Compound, Symmetry, System, Method, Result
B2 cobalt aluminide, Pm-3m, "(110)-oriented surface, slab thickness = 12.0 Å", GGA-PBE, electronic DOS in a window of about ±0.2 eV centered on the Fermi energy 0.551 states/eV per atom
tungsten (W), -, "(110)-oriented surface, slab thickness = 8.9 Å", BLYP+SOC, electronic DOS in a window of about ±0.2 eV centered on the Fermi energy 0.741 states/eV per atom
WMoN2, P3m1, "(11-20)-oriented surface, slab thickness = 8.7 Å", GGA-PBEsol, electronic DOS in a window of about ±0.2 eV centered on the Fermi energy 0.560 states/eV per atom
TaWN2, Imm2, -, GGA-PBEsol, electronic DOS in a window of about ±0.2 eV centered on the Fermi energy 0.351 states/eV per atom; mean magnitude of the group velocity on the Fermi surface 5.418 10⁵ m/s